Calculations on SnInAg (space group Ima2) with PBEsol yield a lowest zone-center optical phonon frequency (negative if imaginary) of 43.87 cm^-1.

Calculations on HfCs2Cl4Br2 (space group C2/m) with vdW-DF2 yield a lowest zone-center optical phonon frequency (negative if imaginary) of 35.96 cm^-1.

Calculations on Sn3SeS5 (space group P3m1) (+1.5% biaxial strain in the (0001) plane) with PET-MAD-S 1.6+D3(BJ) (machine-learned potential) yield a lowest zone-center optical phonon frequency (negative if imaginary) of 23.75 cm^-1.

With LDA, we obtain for L12 HfPt3 (space group Pm-3m) (-1.5% biaxial strain in the (001) plane) a lowest zone-center optical phonon frequency (negative if imaginary) of 116.8 cm^-1.

Calculations on AlGa2P3 (space group I-4m2) with r²SCAN yield a lowest zone-center optical phonon frequency (negative if imaginary) of 101.5 cm^-1, an average κL at 300 K of 49.10 W/(m K), a basal-plane (⊥ c) lattice thermal conductivity at T = 300 K of 52.88 W/(m K) and an average κL at 300 K (isotopically pure) of 50.76 W/(m K).

With HSE03, we obtain for ZnLaPO (space group R-3m) (-4.5% uniaxial strain along [11-20]) a lowest zone-center optical phonon frequency (negative if imaginary) of 77.62 cm^-1.

With r²SCAN, we obtain for Gd3C (space group Immm) a lowest zone-center optical phonon frequency (negative if imaginary) of 69.36 cm^-1.

Calculations on TlCdRhCl6 (space group P312) (+1% biaxial strain in the (10-10) plane) with PET-OMAD-S (machine-learned potential) yield a lowest zone-center optical phonon frequency (negative if imaginary) of 24.20 cm^-1.

Calculations on TiVSiC3 (space group P3m1) with PBEsol yield a lowest zone-center optical phonon frequency (negative if imaginary) of 96.93 cm^-1.

With HSE06, we obtain for AgIn2Sn (space group P4mm) a lowest zone-center optical phonon frequency (negative if imaginary) of 18.82 cm^-1.

With PBEsol, we obtain for Sc2Ga2BN5 (space group Imm2) a lowest zone-center optical phonon frequency (negative if imaginary) of -383.8 cm^-1, an average high-frequency dielectric constant of 6.727 and a polarization-averaged long-wavelength refractive index of 2.594.

With r²SCAN, we obtain for TaW2 (space group Cmcm) a lowest zone-center optical phonon frequency (negative if imaginary) of 122.5 cm^-1.